First-principles data

ordered AgSn0.5Ge0.5Te2 (No. 42), neutral v_Te center (site 1 of 2), 32-atom host supercell by r2SCAN meta-GGA => density of states within about 0.4 eV of the Fermi level 0.115 states/eV per atom
Fe4Pt4Ni (No. 139), (100) slab, 4.0 Å thick film by MACE-MPA-0 (machine-learned potential) => surface energy 2.14 J/m2
CaIrPtSi2 (No. 129) by GGA-PBEsol => volume 16.8 Å³/atom
NbPd14Al (P4/mmm), neutral Pd vacancy (site 2 of 5), 32-atom cell by r2SCAN meta-GGA => density of states within about 0.4 eV of the Fermi level 0.935 states/eV per atom
BaZnSe2 (No. 84), In_Zn center, 1-in-8 replacement by r2SCAN meta-GGA => calculated widest gap near the Fermi level 1.678 eV, calculated gap between filled and empty levels 0.157 eV
ScOsGe (No. 189), As_Ge center (next to 6 Os and 3 Sc), 1-in-9 replacement by LAK (remark: doubtful: it includes the strain energy of another functional's geometry) => substitution energy 0.23 eV
LaPtGa3 (No. 107), (100) slab, 8.7 Å thick film by r²SCAN+SOC => work function 4.00 eV
rhombohedral barium titanate, Na_Ba center, 1-in-9 replacement by MACE-MPA-0+D3(BJ) (machine-learned potential) => substitution energy 3.81 eV